Simulation summary

Q: What does PBE give for L12 scandium trialuminide (at 8 GPa)?
A: The volume is 16.0 Å³ per atom.

Q: What does PBEsol give for HfMo2TiW2 (Imm2) (+1% biaxial strain in the (001) plane)?
A: The density of states within about 0.2 eV of the Fermi level is 0.493 states/eV per atom, the energy relative to the unstrained cell is 2.847 meV/atom and the mean in-plane stress, positive in tension is 2.881 GPa.

Task: estimate the r2SCAN result for an atomically thin sheet of MoO6W (-2% biaxial strain in its plane) (remark: doubtful).
Answer: energy relative to the unstrained cell 11.37 meV/atom

Task: estimate the rSCAN result for O6Sc2SrTi (R32).
Answer: mean electron mass 1.13 electron masses

Q: What does PBE give for CdCO3 (cadmium(II) carbonate) (R-3c) (on the lattice of MgCO3)?
A: The mean distance to the nearest neighbour is 1.444 Å and the mean distance from the Cd site to its 6 nearest neighbours is 2.140 Å.

Q: What does Tersoff (force field) give for GeSi7 (R3m)?
A: The volume is 20.3 Å³ per atom.

Q: What does PBEsol give for Rb2BaMgP2O8 (P-3m1)?
A: The elastic constant C33 is 153.6 GPa, the elastic constant C44 is 26.59 GPa, the Poisson's ratio (Hill average) is 0.283, the longitudinal speed of sound in a polycrystal is 5.395 km/s, the transverse speed of sound in a polycrystal is 2.968 km/s and the elastic Debye temperature is 410.5 K.

Task: estimate the rev-vdW-DF2 result for Mo4SSeTe6 (P3m1) (+1.6% biaxial strain in the (0001) plane).
Answer: energy relative to the unstrained cell 5.773 meV/atom and mean in-plane stress, positive in tension 2.473 GPa

Q: What does LDA give for NbO6RuSr2 (P4/mmm) (remark: doubtful)?
A: The density of states within about 0.2 eV of the Fermi level is 0.299 states/eV per atom, the spin polarisation near the Fermi level is -2.02 % and the largest spin moment on one atom is 0.549 μB.

Task: estimate the optB88-vdW result for ClCsHK (P4mm).
Answer: lowest optical phonon at the zone centre (negative if imaginary) 33.41 cm⁻¹

Task: estimate the LDA result for CuPt-ordered As2GaIn (R3m).
Answer: volume 24.9 Å³ per atom

Q: What does revPBE give for covellite CuS (P63/mmc) (+1.2% uniaxial strain along [0001])?
A: The density of states within about 0.4 eV of the Fermi level is 0.351 states/eV per atom, the energy relative to the unstrained cell is 1.113 meV/atom and the uniaxial stress, positive in tension is 1.608 GPa.